Computed values

crystal  space group  system  method  electron affinity (EA) [eV]
Cu3AgO2  R-3m  (0001)-oriented surface, outermost layer O, subsurface AgCu3, from the bulk band edges  DFT (r2SCAN)  4.21